Calculated properties

According to DFT-PBEsol, YAlF₆ (P4/mmm) (remark: doubtful: the cell and its end members may not have kept one structure) has a formation energy referenced to the Pm-3m phases of YF₃ and AlF₃ of 66.56 meV/atom.